{"compound": "In2CaGeO6", "space_group": "R3, rhombohedral", "system": "R3 order with 60% unlike pairs", "method": "HSE06", "remark": "doubtful: it includes the strain energy of another functional's geometry", "energy per atom referenced to the R-3-ordered phase with 40% unlike pairs [meV per atom]": 43.05}